Q: What does r2SCAN shifted to the HSE06 gap give for Na6CeO5 [I4mm]?
A: The ordinary refractive index at 589 nm is 1.79 and the refractive index n_c at 589 nm is 1.77.

Task: estimate the r2SCAN shifted to the HSE06 gap result for La4CrOS6 [Cm].
Answer: refractive index at 589 nm for light polarized at 17° to a 2.57, real part of the refractive index for E ∥ b at 589 nm 2.57 and refractive index n for 589 nm light polarised at 15° to the c axis 2.64

Task: estimate the r2SCAN shifted to the HSE06 gap result for scandium carbodiimide [R-3c].
Answer: ordinary refractive index at 589 nm 1.82 and refractive index n_c at 589 nm 2.63

Task: estimate the r2SCAN+rVV10 shifted to the HSE06 gap result for Mg3BiSb [P21/m].
Answer: real part of the refractive index for E ∥ b at 589 nm 3.86, refractive index n for 589 nm light polarised at 42° to the c axis 4.06 and refractive index at 589 nm for light polarized at 44° to a 4.19

Q: What does r2SCAN shifted to the HSE06 gap give for NaLi2Nb3N6 [C2/m]?
A: The refractive index n for 589 nm light polarised at 34° to the c axis is 2.72, the real part of the refractive index for E ∥ b at 589 nm is 4.02 and the refractive index at 589 nm for light polarized at 50° to a is 4.04.

Q: What does r2SCAN shifted to the HSE06 gap+SOC give for PtGeAs [Pbca]?
A: The n_a(589 nm) is 4.43, the real part of the refractive index for E ∥ b at 589 nm is 4.44 and the refractive index n_c at 589 nm is 4.48.

Q: What does r2SCAN+rVV10 shifted to the HSE06 gap give for C11H7ClFN3O [P-1]?
A: The 589 nm refractive index along an indicatrix axis inclined at 35° to b is 1.51, the refractive index at 589 nm for light polarized at 16° to a is 1.90 and the refractive index n for 589 nm light polarised at 52° to the c axis is 2.13.

Q: What does r2SCAN+rVV10 shifted to the HSE06 gap give for RbAg2AsS4 [I222]?
A: The n_a(589 nm) is 2.59, the real part of the refractive index for E ∥ b at 589 nm is 2.61 and the refractive index n_c at 589 nm is 2.42.

Task: estimate the r2SCAN+rVV10 shifted to the HSE06 gap result for CsI2 (cesium iodide) [I4/mmm].
Answer: ordinary refractive index at 589 nm 1.80 and refractive index n_c at 589 nm 6.42

Task: estimate the r2SCAN shifted to the HSE06 gap result for LaY2N3 [C2/m].
Answer: refractive index n for 589 nm light polarised at 38° to the c axis 2.81, real part of the refractive index for E ∥ b at 589 nm 2.81 and refractive index at 589 nm for light polarized at 18° to a 2.84

Q: What does r2SCAN+rVV10 shifted to the HSE06 gap give for SnSeS [Pmn21]?
A: The n_a(589 nm) is 3.20, the real part of the refractive index for E ∥ b at 589 nm is 3.21 and the refractive index n_c at 589 nm is 3.24.

Q: What does r2SCAN shifted to the HSE06 gap give for scandium(III) selenide [P-31c]?
A: The ordinary refractive index at 589 nm is 3.29 and the refractive index n_c at 589 nm is 3.33.

Task: estimate the r2SCAN+rVV10 shifted to the HSE06 gap result for K2SiSeS2 [C2/m].
Answer: real part of the refractive index for E ∥ b at 589 nm 1.92, index of refraction at 589 nm almost perpendicular to the ab-plane 2.02 and refractive index at 589 nm for light polarized at 8° to a 2.07

Q: What does r2SCAN+rVV10 shifted to the HSE06 gap give for Rb2KAu3As2 (rubidium potassium gold arsenide) [R-3m]?
A: The ordinary refractive index at 589 nm is 3.80 and the refractive index n_c at 589 nm is 3.14.

Task: estimate the r2SCAN+rVV10 shifted to the HSE06 gap result for PbIBr2 [C2/m].
Answer: real part of the refractive index for E ∥ b at 589 nm 2.09, refractive index n for 589 nm light polarised at 47° to the c axis 2.12 and refractive index at 589 nm for light polarized at 19° to a 2.80

Q: What does r2SCAN+rVV10 shifted to the HSE06 gap give for Bi2SnTe4 (bismuth tin telluride) [R-3m]?
A: The ordinary refractive index at 589 nm is 4.94 and the refractive index n_c at 589 nm is 5.32.